Computed values

Mo(acac)3 adsorbed on Mo(110) precovered with 1.1 acac per nm² (1.75 nm² cell, acac: acetylacetonate) was studied in rev-vdW-DF2 (remark: the layer rearranges into a higher form than its reference, and a lower one may exist; the search may have missed a lower arrangement of the layer), where its net Bader charge on the adsorbate equals -2.87 e, its work function change on adsorption equals -0.74 eV and its highest harmonic wavenumber of the adsorbate equals 3099 cm-1.

A C atom (bonded to N and C) of gaseous acetonitrile (MeCN) (molecule in vacuo) was studied in all-electron r2SCAN ΔSCF on r2SCAN+rVV10 geometries, where its core-level C 1s binding-energy shift (relative to C bonded to 4 H in gaseous CH4) equals 1.92 eV.

Within HSE, the vacancy-tin pair (v_In–Sn_Ga) in ZnGaInO₄ (P2/m) (cations ordered, In site, first shell of 6 O with mean distance 2.19 Å, m_tot = 1 μB at q = -1 and 0 μB at q = -2) (remark: the same atoms are lower as another defect) is found to have a mass-weighted displacement ΔQ between the charge states (-1/-2) of 2.92 amu^½ Å and a largest displacement of an atom between the charge states (-1/-2) of 0.18 Å.

Within PBEsol on r2SCAN geometries, one impact of a neutral 50 eV Xe atom on fluorinated monoclinic HfO₂(1̄11) surface with 18.3 F atoms per nm² (vertical incidence, aimed 0.1 Å from the highest Hf, line passing 0.54 Å from an F at z = +1.8 Å and 0.10 Å from an Hf at z = 0 (z up from the top), slab 0 K) (remark: not checked against measurements; a longer run might end differently; one trajectory, not a mean; too near zero to tell its sign) is found to have a lasting energy change (of the relaxed slab and whatever left it, at rest, over the untouched slab and the free projectile) of 1.22 eV.